amorphous ZrO2, P on O's site, mean over sites by r²SCAN (remark: the same calculation in HSE06 failed its lab check; a learned potential made the glass) → (+/0) level relative to the valence band maximum 3.10 eV, (0/-) level relative to the valence band maximum 2.18 eV, (+/-) level relative to the valence band maximum 2.64 eV
non-crystalline O-In-Ga-Zn (14.3 at.% In, 14.3 at.% Ga and 14.3 at.% Zn, balance O), O vacancy defect (v<sub>O</sub>), site average by r²SCAN (remark: the same calculation in HSE06 failed its lab check; a learned potential made the glass) → (2+/0) level relative to the valence band maximum 1.91 eV